Simulation summary

compound  system  method  remark  bond dissociation energy at 0 K [eV]
gas-phase dissociation SnF4(NCMe) → SnF4 + MeCN  NCMe: acetonitrile  r²SCAN-D4//ωB97X-D3(BJ)  not checked against measurements  0.81
the gas-phase dissociation GeFCl → GeF + Cl  -  PBE0-D3(BJ)//ωB97X-D3(BJ)  not checked against measurements  4.22
gas-phase bond fission of TaBr4 yielding TaBr3 + Br  -  ωB97M-V//ωB97X-D3(BJ)  not checked against measurements; a ground state's spin is unsure  3.72
gas-phase dissociation TiCl2(NMe2)2 → TiCl(NMe2)2 + Cl  -  PBE0-D3(BJ)//ωB97X-D3(BJ)  not checked against measurements  4.47
the gas-phase dissociation GaCpMe → GaCp + CH3  -  B2GP-PLYP-D3(BJ)//ωB97X-D3(BJ)  not checked against measurements  0.22
gas-phase bond fission of GaCl3(OH2) yielding GaCl2(OH2) + Cl  -  B2GP-PLYP-D3(BJ)//ωB97X-D3(BJ)  not checked against measurements  4.32
the gas-phase dissociation MeSH → SMe + H  parent molecule: methanethiol  ωB97M-V//ωB97X-D3(BJ)  not checked against measurements  3.66
gas-phase dissociation HfCp(NMe2) → Hf(NMe2) + Cp  -  B2GP-PLYP-D3(BJ)//ωB97X-D3(BJ)  not checked against measurements  4.25
gas-phase dissociation GaMe2(NH2) → GaMe2 + NH2  -  PBE0-D3(BJ)//ωB97X-D3(BJ)  not checked against measurements  3.85
reaction CoF2(OH)(g) → CoF2(g) + OH(g)  -  r²SCAN-D4//ωB97X-D3(BJ)  not checked against measurements  2.72
gas-phase bond fission of OsOF yielding OsO + F  -  B2GP-PLYP-D3(BJ)//ωB97X-D3(BJ)  not checked against measurements; a ground state's spin is unsure; lacks the spin-orbit correction  5.65
gas-phase dissociation Mg(OH)(OiPr) → Mg(OH) + OiPr  -  r²SCAN-D4//ωB97X-D3(BJ)  not checked against measurements  3.84
reaction W(CO)2(NO)(g) → W(CO)(NO)(g) + CO(g)  -  PBE0-D3(BJ)//ωB97X-D3(BJ)  not checked against measurements  2.19
the gas-phase dissociation InCpMe → InCp + CH3  -  ωB97M-V//ωB97X-D3(BJ)  not checked against measurements  0.21
gas-phase dissociation Nb(OMe) → Nb + OCH3  -  ωB97M-V//ωB97X-D3(BJ)  not checked against measurements  4.14
gas-phase bond fission of SiOCl(OH) yielding SiCl(OH) + O  -  CCSD(T)//ωB97X-D3(BJ)  not checked against measurements  5.54
gas-phase dissociation V(NMe2)2 → V(NMe2) + NMe2  -  ωB97M-V//ωB97X-D3(BJ)  not checked against measurements  3.16
gas-phase dissociation ZrMeF2 → ZrMeF + F  -  ωB97M-V//ωB97X-D3(BJ)  not checked against measurements; a ground state's spin is unsure  6.98
gas-phase bond fission of SiH2ClBr yielding SiHClBr + H  -  B2GP-PLYP-D3(BJ)//ωB97X-D3(BJ)  not checked against measurements  3.75
gas-phase dissociation InMeF(dmp) → InF(dmp) + CH3  dmp: 3-dimethylaminopropyl  PBE0-D3(BJ)//ωB97X-D3(BJ)  not checked against measurements  2.66
gas-phase dissociation MoCp(OMe) → Mo(OMe) + Cp  -  PBE0-D3(BJ)//ωB97X-D3(BJ)  not checked against measurements  4.06
gas-phase dissociation TiCpH2 → TiH2 + Cp  -  CCSD(T)//ωB97X-D3(BJ)  not checked against measurements  4.43
the gas-phase dissociation RhCl(NH2) → Rh(NH2) + Cl  -  B2GP-PLYP-D3(BJ)//ωB97X-D3(BJ)  not checked against measurements; a ground state's spin is unsure  3.43
gas-phase bond fission of RuOF4 yielding RuF4 + O  -  PBE0-D3(BJ)//ωB97X-D3(BJ)  not checked against measurements  3.18